Computed values

amorphous SiO2 with 4.1 OH per nm², reaction O-H* + O-SiHCl2* → (O)2SiHCl* + HCl (later ligand exchange; following O-H* + SiHCl3 → O-SiHCl2* + HCl; the grafted Si is bonded to one O of the surface), 1.45 nm² cell by ωB97M-V//r²SCAN+rVV10 with a CCSD(T) cluster correction (remark: r2SCAN+rVV10 missed its lab check on barriers; one patch of a glass that a learned potential made) -> E_a,fwd, largest local-minimum-to-saddle rise 1.22 eV, reverse barrier (largest rise from a minimum to a saddle) 1.33 eV